Crystal; Space group; Theory; Remark; Energy of formation [eV/atom]
In4PAsSb2; R3m; DFT-PBEsol; -; -0.1
intermetallic YPtInAl₄; P4/mmm; DFT (r2SCAN); -; -0.7
Mg3Zn3S4Te2; P3m1; DFT (r2SCAN); -; -1.0
SnTeSe; P1; rVV10; -; -0.2
francium cesium titanium chloride (FrCsTiCl₆); F4̄3m; DFT-PBEsol; -; -1.9
intermetallic Ta₂Rh; I4/mcm; SCAN; doubtful: it includes the strain energy of another functional's geometry; -0.4
HfZrSn2S8; Cm; PET-OMat-S+D3(BJ) (machine-learned potential); -; -1.1
intermetallic ZrRuZn; P6̄2m; revTPSS; doubtful: it includes the strain energy of another functional's geometry; -0.4